Simulation summary

Calculations on Ca2MgRuO6 (space group P21/c) with DFT-r2SCAN yield a mean phonon frequency of 346 cm-1, a Debye temperature of the mean phonon frequency of 664 K, a widest phonon gap of 32 cm-1, a zero point energy of 64.4 meV/atom and an isochoric specific heat at 298 K of 0.645 J/(g K).